Relaxed structures from a DFT study of the aqueous cleavage of the Si-O bond of Si(C6H5)(OH)2-OSiH3 (a cluster model of a low-k film or a silane's monolayer) by HF with H3O⁺; 3 further explicit waters, its parts already together

They can include metastable forms and fragments. Learned potentials proposed many of the starting structures.

The reactants' complex (6 C, 1 F, 20 H, 7 O and 2 Si atoms, charge +1, singlet), relaxed in B3LYP-D4 in a continuum of water:
36
pbc="F F F"
O -1.016 -1.33 1.727
Si 0.566 -1.089 1.312
O 1.035 -2.171 0.152
C 0.697 0.583 0.557
C -0.23 1.595 0.872
C -0.118 2.87 0.309
C 0.925 3.153 -0.578
C 1.863 2.161 -0.895
C 1.75 0.887 -0.331
O 1.477 -1.325 2.633
Si 2.516 -0.773 3.791
F -2.327 -2.856 -1.75
O -0.435 0.499 -2.79
O -2.97 -1.201 -0.076
O -2.764 0.977 -1.383
O -0.135 -2.07 -2.249
H -1.242 -1.912 2.471
H 1.256 -3.084 0.4
H -1.054 1.385 1.558
H -0.849 3.642 0.561
H 1.012 4.148 -1.022
H 2.682 2.382 -1.584
H 2.485 0.122 -0.593
H 2.775 0.67 3.578
H 3.781 -1.536 3.694
H 1.897 -0.987 5.119
H -2.727 -1.937 -0.782
H 0.298 1.015 -2.41
H -0.454 0.73 -3.733
H -1.142 -2.447 -2.045
H -2.891 -0.291 -0.56
H -2.263 -1.232 0.634
H -1.929 0.884 -1.902
H -2.625 1.751 -0.814
H 0.368 -2.119 -1.386
H -0.214 -1.094 -2.486

The products' complex (6 C, 1 F, 20 H, 7 O and 2 Si atoms, charge +1, singlet), relaxed in B3LYP-D4 in a continuum of water:
36
pbc="F F F"
O -1.211 1.604 -1.558
Si 0.361 1.945 -1.402
O 0.526 3.026 -0.165
C 1.423 0.458 -1.168
C 1.147 -0.728 -1.879
C 1.914 -1.878 -1.672
C 2.969 -1.859 -0.751
C 3.258 -0.688 -0.042
C 2.49 0.461 -0.249
O -2.199 -0.576 -0.301
Si -3.187 -1.588 -1.191
F 0.774 2.738 -2.748
O -2.887 1.412 1.498
O -0.194 -1.728 1.034
O 0.749 0.183 2.761
O -0.575 2.253 2.146
H -1.578 0.806 -1.098
H -0.012 1.414 2.405
H 0.319 -0.762 -2.592
H 1.686 -2.792 -2.227
H 3.566 -2.76 -0.586
H 4.081 -0.672 0.677
H 2.721 1.365 0.321
H -4.181 -0.708 -1.841
H -2.389 -2.312 -2.209
H -3.857 -2.565 -0.3
H -1.526 1.918 1.902
H -2.749 0.655 0.881
H -1.445 -1.002 0.198
H -3.378 1.052 2.253
H 0.482 -2.006 0.391
H -0.46 -2.542 1.493
H 1.694 0.311 2.584
H 0.463 -0.534 2.142
H -0.168 2.622 1.31
H 1.375 3.475 -0.016

An intermediate (6 C, 1 F, 20 H, 7 O and 2 Si atoms, charge +1, singlet), relaxed in B3LYP-D4 in a continuum of water:
36
pbc="F F F"
O -0.657 -0.869 -0.168
Si -0.214 0.8 -1.102
O 1.206 0.025 -1.575
C -0.268 1.631 0.563
C 0.909 2.164 1.122
C 0.899 2.752 2.392
C -0.296 2.832 3.116
C -1.477 2.32 2.568
C -1.459 1.717 1.306
O -1.588 0.516 -1.967
Si -2.41 1.263 -3.185
F 0.203 2.207 -1.973
O 0.814 -1.234 2.058
O 1.851 -2.447 -1.517
O 2.728 -2.77 0.836
O -0.665 -3.223 -1.577
H -0.739 -1.708 -0.687
H 1.78 0.557 -2.148
H 1.85 2.112 0.568
H 1.824 3.15 2.815
H -0.306 3.295 4.107
H -2.413 2.384 3.128
H -2.387 1.306 0.899
H -1.591 1.319 -4.421
H -3.627 0.459 -3.443
H -2.804 2.637 -2.793
H 2.222 -2.635 -0.562
H 1.098 -0.342 2.321
H 0.337 -1.588 2.826
H -0.127 -1.062 0.652
H 0.955 -2.896 -1.585
H 1.632 -1.445 -1.549
H 2.691 -3.686 1.156
H 2.081 -2.265 1.387
H -0.959 -4.026 -1.116
H -1.093 -3.247 -2.449

An intermediate (6 C, 1 F, 20 H, 7 O and 2 Si atoms, charge +1, singlet), relaxed in B3LYP-D4 in a continuum of water:
36
pbc="F F F"
O 1.616 1.042 2.341
Si 0.288 0.688 1.416
O -0.232 1.824 0.231
C -0.478 -1.003 1.338
C -1.843 -1.147 1.023
C -2.427 -2.414 0.926
C -1.658 -3.559 1.159
C -0.303 -3.433 1.484
C 0.282 -2.166 1.565
O 1.586 0.175 0.105
Si 3.231 0.574 0.057
F -0.823 1.351 2.497
O -0.162 0.351 -3.67
O 0.769 -1.332 -1.73
O 0.768 2.294 -1.998
O -2.218 3.408 0.458
H 1.435 1.482 3.185
H 0.246 0.264 -4.547
H -2.459 -0.263 0.842
H -3.486 -2.508 0.67
H -2.114 -4.55 1.086
H 0.302 -4.325 1.67
H 1.346 -2.085 1.801
H 3.387 2.032 0.221
H 3.971 -0.173 1.093
H 3.675 0.151 -1.29
H 1.23 -0.446 -0.662
H -1.119 0.367 -3.832
H 0.204 1.998 -0.718
H -1.037 2.445 0.383
H 0.046 -1.882 -1.389
H 0.379 -0.793 -2.462
H 0.479 3.167 -2.305
H 0.428 1.646 -2.666
H -3.063 2.931 0.419
H -2.243 3.89 1.301

An intermediate (6 C, 1 F, 20 H, 7 O and 2 Si atoms, charge +1, singlet), relaxed in B3LYP-D4 in a continuum of water:
36
pbc="F F F"
O 2.904 1.711 0.885
Si 1.465 1.569 0.07
O 0.169 2.568 0.484
C 1.06 0.06 -0.946
C 0.303 0.207 -2.126
C -0.002 -0.894 -2.931
C 0.458 -2.168 -2.577
C 1.216 -2.333 -1.411
C 1.507 -1.229 -0.602
O 0.983 0.567 1.725
Si 1.84 0.594 3.186
F 1.936 2.558 -1.218
O -2.097 -1.934 -0.428
O -3.063 0.547 -1.171
O -2.185 1.602 0.96
O -1.313 -0.691 1.831
H 3.568 2.28 0.469
H -1.279 2.031 0.774
H -0.059 1.195 -2.423
H -0.598 -0.759 -3.837
H 0.229 -3.03 -3.209
H 1.58 -3.324 -1.13
H 2.093 -1.379 0.307
H 2.046 1.987 3.624
H 3.113 -0.14 3.057
H 0.949 -0.111 4.138
H 0.128 0.036 1.727
H -2.749 -0.379 -1.029
H -2.703 -2.691 -0.387
H -1.352 -2.227 -0.983
H -2.555 1.255 0.049
H -2.598 0.857 -1.964
H 0.081 3.344 -0.093
H -1.963 0.754 1.461
H -1.534 -1.165 2.648
H -1.579 -1.27 1.068

An intermediate (6 C, 1 F, 20 H, 7 O and 2 Si atoms, charge +1, singlet), relaxed in B3LYP-D4 in a continuum of water:
36
pbc="F F F"
O 1.872 1.196 2.163
Si 0.417 0.794 1.433
O -0.462 1.891 0.417
C -0.369 -0.9 1.625
C 0.36 -2.081 1.383
C -0.234 -3.342 1.506
C -1.586 -3.448 1.852
C -2.331 -2.289 2.09
C -1.723 -1.033 1.989
O 1.341 0.333 -0.031
Si 2.954 0.49 -0.356
F -0.457 1.47 2.773
O 0.602 1.218 -3.63
O -0.078 -0.646 -1.875
O 0.367 2.932 -1.667
O -2.351 0.252 -1.112
H 1.784 1.574 3.049
H 0.028 1.386 -4.397
H 1.411 -2.021 1.092
H 0.357 -4.243 1.323
H -2.056 -4.432 1.937
H -3.388 -2.363 2.361
H -2.32 -0.14 2.191
H 3.414 1.896 -0.269
H 3.788 -0.362 0.525
H 3.131 0.027 -1.757
H 0.523 -0.289 -1.094
H 1.506 1.159 -3.982
H 0.002 2.451 -0.774
H -1.041 2.498 0.904
H -1.038 -0.384 -1.614
H 0.157 -0.06 -2.653
H -0.26 3.631 -1.924
H 0.441 2.28 -2.44
H -2.813 -0.363 -0.519
H -1.948 0.916 -0.517
